Simulation summary

Within r²SCAN+rVV10, PuBr3-type NdBr₃ (for T = 600 K) is found to have a median MFP of heat-carrying phonons of 6.0 nm, a median group velocity of heat-carrying phonons of 1.6 km/s and a κ-weighted median phonon relaxation time of 3.7 ps.
Electrons in Nb2Rh2InSb (I-42d) was studied in HSE06 with spin–orbit coupling, where its Seebeck coefficient at 600 K and a carrier concentration of 1e+18 cm⁻³ equals -551 uV/K, its Seebeck coefficient at 600 K and a carrier concentration of 1e+19 cm⁻³ equals -355 uV/K, its Seebeck coefficient at 600 K and a carrier concentration of 1e+20 cm⁻³ equals -173 uV/K and its Seebeck coefficient at 600 K and a carrier concentration of 1e+21 cm⁻³ equals -64 uV/K.
VBaTeO₆ (P3̄1c) (for T = 600 K) was studied in r2SCAN meta-GGA, where its κ_lat equals 2.1 W m⁻¹ K⁻¹, its phonon thermal conductivity of the isotopically pure crystal equals 2.1 W m⁻¹ K⁻¹, its κ_lat (grain size 100 nm) equals 1.9 W m⁻¹ K⁻¹, its thermal diffusivity of the lattice equals 0.82 mm²/s, its constant-volume heat capacity equals 2.56 MJ/(m³ K) and its specific-heat-weighted anharmonic phonon linewidth in percent of frequency equals 5.4.
Bi₄Te₅S (Cm) was studied in r²SCAN+rVV10 and r²SCAN, where its average LO phonon energy equals 15 meV.
SrRuO3 (C2/m) was studied in r2SCAN meta-GGA, where its square root of the a-axis mean-square displacement of Sr at 298 K equals 0.078 angstrom, its root mean square displacement (RMSD) of Sr along the crystallographic b axis at 298 K equals 0.068 angstrom, its 298 K rms displacement ⟨u_c²⟩^(1/2) of strontium atoms equals 0.087 angstrom, its square root of the a-axis mean-square displacement of Ru at 298 K equals 0.057 angstrom, its root mean square displacement (RMSD) of Ru along the crystallographic b axis at 298 K equals 0.050 angstrom and its 298 K rms displacement ⟨u_c²⟩^(1/2) of ruthenium atoms equals 0.053 angstrom.
Bi₂Pd₄Hf₃Sb₂ (I4̄2m) (for T = 300 K) was studied in r2SCAN meta-GGA, where its cubic anharmonic force as a percentage of the harmonic force at classical thermal displacements equals 15, its percent 4-phonon contribution to τ⁻¹ of heat-carrying phonons equals 3 and its percentage contribution of tunneling to thermal conductivity equals 2.
Electrons in Sc₂ZnO₄ spinel was studied in r²SCAN with spin–orbit coupling, where its Seebeck coefficient at 600 K and a carrier concentration of 1e+18 cm⁻³ equals -490 uV/K, its Seebeck coefficient at 600 K and a carrier concentration of 1e+19 cm⁻³ equals -295 uV/K and its Seebeck coefficient at 600 K and a carrier concentration of 1e+20 cm⁻³ equals -123 uV/K.
TiAg₂Li₂S₄ (I4̄2m) was studied in r2SCAN meta-GGA, where its centroid of the Li-projected phonon DOS equals 269 cm⁻¹, its centroid of the Ag-projected phonon DOS equals 79 cm⁻¹, its centroid of the Ti-projected phonon DOS equals 289 cm⁻¹ and its centroid of the S-projected phonon DOS equals 237 cm⁻¹.